{"compound": "CsCaAt3", "space_group": "P63/mmc", "system": "K_{Cs}, substituted fraction x = 1/6", "method": "HSE06", "remark": "doubtful: a reported test of magnetic order or of stability may not show what is said of it", "substitution energy [eV]": 0.54}
{"compound": "Sc3Cu2Al", "space_group": "P4/mmm", "system": "neutral Al-on-Cu antisite, 24-atom cell, from the pure elements", "method": "r2SCAN-L", "remark": "doubtful: it includes the strain energy of another functional's geometry", "defect formation energy [eV]": -0.29}